interstitial H near the interface of Si2N2O on Si(001) (4.3 Å into the amorphous Si2N2O from interface 2, bonded to 1 N at charge +1, bonded to 2 Si at charge -1) was studied in HSE06 (remark: one site in one model; one charge is only metastable; its depth differs with its charge; this method missed its lab check; includes rebonding), where its mass-weighted distortion ΔQ (+1/-1) equals 4.1 amu^½ Å. Sn on In's site next to a vacancy of O in InGaZnO4 (P2/m) (with its cations ordered, on the In site with 6 O neighbours at a mean 2.19 Å and the O site with 1 Ga + 3 In neighbours at a mean 2.15 Å, net spin 0 μB at charge +3 and 1 μB at charge +2, in a metastable form at charge +2) was studied in HISS (remark: one charge is never the lowest (negative U); the pair isn't bound at some charges), where its total mass-weighted distortion ΔQ (+3/+2) equals 7.18 amu^½ Å and its ΔR_max between charge states +3 and +2 equals 0.62 Å. Within DD-r2SCAN, Hf on Al's site in α-Al2O3 (R-3c) (net spin 1 μB at charge 0 and 0 μB at charge -1) is found to have a total mass-weighted distortion ΔQ (0/-1) of 5.32 amu^½ Å and a ΔR_max between charge states 0 and -1 of 0.92 Å. A substitutional Y impurity in silicon-I (overall spin moment 0 μB when the defect charge is +1, 1 μB when it is 0) was studied in HISS, where its total mass-weighted distortion ΔQ (+1/0) equals 7.44 amu^½ Å and its ΔR_max between charge states +1 and 0 equals 0.64 Å. Within HSE06, a vacancy of O in beta-Ga2O3 (C2/m) (on the O site with 3 Ga neighbours at a mean 1.91 Å, net spin 1 μB at charge +1 and 0 μB at charge 0, in a metastable form at charge 0) (remark: one charge is never the lowest (negative U)) is found to have a total mass-weighted distortion ΔQ (+1/0) of 3.93 amu^½ Å and a ΔR_max between charge states +1 and 0 of 0.32 Å. Within r2SCAN, a Ga vacancy defect adjacent to Mn on the Ga site in wurtzite gallium nitride (overall spin moment 5 μB when the defect charge is 0, 4 μB when it is -1) (remark: the spin is unsure) is found to have a total mass-weighted distortion ΔQ (0/-1) of 1.38 amu^½ Å and a ΔR_max between charge states 0 and -1 of 0.07 Å. Within HISS, Zn on the Si site in alpha-quartz silica (total spin moment of 1 μB in the +1 charge state and 0 μB in the 0 charge state, with a metastable structure in the +1 charge state) (remark: it has rearranged away from the named sites; the same atoms are lower as another defect) is found to have a total mass-weighted distortion ΔQ (+1/0) of 9.09 amu^½ Å and a ΔR_max between charge states +1 and 0 of 0.98 Å. Within DD-r2SCAN, Os on the Hf site in m-hafnium oxide (overall spin moment 1 μB when the defect charge is +3, 2 μB when it is +2) is found to have a total mass-weighted distortion ΔQ (+3/+2) of 2.20 amu^½ Å and a ΔR_max between charge states +3 and +2 of 0.11 Å. Within HSE06, an O vacancy near the interface of HfO₂/SiO₂ on the (001) surface of Si (interface 4 (bottom Si(001) face against a-SiO₂), d = 2.6 Å into the SiO₂, site bonded to 2 Si atoms) (remark: one site in one model; one charge is only metastable; includes a wider rearrangement of the stack; not converged with the cell's size; this method missed its lab check; includes rebonding) is found to have a mass-weighted distortion ΔQ (+2/0) of 17.0 amu^½ Å. Within HISS, a Si vacancy defect in 3C-silicon carbide (total spin moment of 2 μB in the 0 charge state and 3 μB in the -1 charge state, with a metastable structure in the 0 charge state) (remark: may be a broken-symmetry spin state) is found to have a total mass-weighted distortion ΔQ (0/-1) of 0.69 amu^½ Å and a ΔR_max between charge states 0 and -1 of 0.06 Å. O on the N site in β-silicon nitride (N site with Si coordination number 3 and average bond distance 1.73 Å, supercell moment 0 μB for charge +1, 1 μB for charge 0) was studied in HISS (remark: one charge is never the lowest (negative U)), where its total mass-weighted distortion ΔQ (+1/0) equals 6.03 amu^½ Å and its ΔR_max between charge states +1 and 0 equals 1.07 Å. Ga on the Hf site in ordered Hf₀.₅Zr₀.₅O₂ (Pc) (overall spin moment 1 μB when the defect charge is 0, 0 μB when it is -1) was studied in r2SCAN (remark: the same atoms are lower as another defect), where its total mass-weighted distortion ΔQ (0/-1) equals 2.57 amu^½ Å and its ΔR_max between charge states 0 and -1 equals 0.17 Å.